1. brownmillerite-type Sr$_{2}$Fe$_{2}$O$_{5}$ in Ima2, no. 46: r2SCAN+U maximum local magnetic moment 3.89 μB, volume magnetization μ$_{0M}$ 0.00 T, energetic preference for ferromagnetism over the lowest-lying alternative ordering -238 meV per magnetic atom; vs experimental value: Sr2Fe2O5 (Pnma): ordered moment = 4.5 μB (for Fe, 77 K)
2. FeCoSi4 in P4/mmm: r2SCAN meta-GGA maximum local magnetic moment 0.90 μB, volume magnetization μ$_{0M}$ 0.00 T, modulus of the electron spin polarization P(E$_{F}$) 0.00 %, energetic preference for ferromagnetism over the lowest-lying alternative ordering -13 meV per magnetic atom
3. LaCuO3 in R-3c: HSE06 hybrid DFT maximum local magnetic moment 0.99 μB, volume magnetization μ$_{0M}$ 0.00 T
4. Fe$_{8}$Pt in I4/mmm, no. 139: r2SCAN meta-GGA maximum local magnetic moment 3.11 μB, volume magnetization μ$_{0M}$ 2.37 T, modulus of the electron spin polarization P(E$_{F}$) 54 %, energetic preference for ferromagnetism over the lowest-lying alternative ordering 11 meV per magnetic atom